According to PBE0-D3(BJ)/SMD//B3LYP-D4, the HF-promoted cleavage of the Si–F bond by H2O in aqueous Si(OSiH$_3$)$_2$(OH)–F (a model cluster for fluorinated SiO$_2$) (associative alternative to the lowest reaction path identified, at 1 M etchant with 3 more explicit waters) (remark: this method missed its lab check) has a Gibbs free energy barrier at 25 °C (largest rise from the reactants or any preceding minimum) of 84.3 kJ/mol.

According to ωB97M-V/SMD//B3LYP-D4, the aqueous cleavage of the Ge-H bond of GeH(GeH3)2-H (a cluster model of germanium) by water (helped by HF) (microsolvated by 3 additional H2O, c(etchant) = 1 mol/L, direct path without an adduct) (remark: this method missed its lab check; ωB97M-V's barriers for Ge and SiGe are far above those from measured etch rates) has a Gibbs free energy barrier at 25 °C (largest rise from the reactants or any preceding minimum) of 152.4 kJ/mol, a log10 of the reaction rate per bond in 1/s from the Eyring equation at 25 °C with 1 M etchant of -13.9 and a log_10 of the per-bond second-order Eyring rate constant (M⁻¹ s⁻¹) at 25 °C in the dilute limit of -13.9.

According to PBE0-D3(BJ)/SMD//B3LYP-D4, Si-Si scission by HF(aq) (Si model cluster: Si(SiH$_3$)F$_2$-SiH$_3$) (no further explicit waters, etchant at 1 mol/L, direct path with no adduct) (remark: this method missed its lab check) has a Gibbs free energy barrier at 25 °C (largest rise from the reactants or any preceding minimum) of 162.2 kJ/mol and a log10 of the reaction rate per bond in 1/s from the Eyring equation at 25 °C with 1 M etchant of -15.6.

According to LC-ωPBE-D3(BJ)/SMD//B3LYP-D4, H$_3$PO$_4$-mediated Si–N bond cleavage in the Si(NH$_2$)F$_2$-NH$_2$ cluster model of SiN_x in water (3 additional explicit H₂O, etchant at 1 mol L⁻¹, associative reaction path) (remark: this method missed its lab check; ωB97M-V's Si-N barriers are far below those from measured etch rates) has a Gibbs free energy barrier at 25 °C (largest rise from the reactants or any preceding minimum) of 61.3 kJ/mol and a log10 of the reaction rate per bond in 1/s from the Eyring equation at 25 °C with 1 M etchant of 2.1.